Simulation summary

ωB97M-V//ωB97X-D3(BJ) gives the gas-phase ligand exchange Ru(MeCp)2 + AlCl3 → Ru(MeCp)Cl + Al(MeCp)Cl2 (remark: not checked against measurements) an enthalpy of the singlet transition state for step 1 of 2 relative to the separated reactants at 298 K of 48.2 kJ/mol.

CCSD(T)//ωB97X-D3(BJ) gives the reaction RhCl₃(g) + SiH₃N(CH₃)₂(g) → Rh(N(CH₃)₂)Cl₂(g) + SiH₃Cl(g) (ligand exchange) (remark: not checked against measurements; the saddle lies below the separated products; a ground state's spin is unsure; part of the path wasn't followed, so the barrier may be higher; its basis overbinds saddles with such heavy atoms, so the barrier is probably too low) a singlet TS enthalpy at 298 K with respect to the isolated reactants of -125.1 kJ/mol.